PET-OMat-S (machine-learned potential) run on scandium yttrium aluminum nitride Sc2YAlN4 [Cm] finished: formation energy = -1.60 eV per atom
DFT-PBEsol run on Mn6IrCo [P4/mmm] finished: formation energy = -0.06 eV per atom
PET-OMat-S (machine-learned potential) run on La2LiAuIn4 [Amm2] finished: formation energy = -0.52 eV per atom
MACE-MPA-0 (machine-learned potential) run on Sc-Ga compound Sc3Ga [Pm-3m] finished: formation energy = -0.32 eV per atom